Computed values

compound, symmetry, theory, ⟨d⟩ from the Bi site to its 3 NNs [Å]
BaAs2Bi, "C2/m, no. 12", r2SCAN, 2.798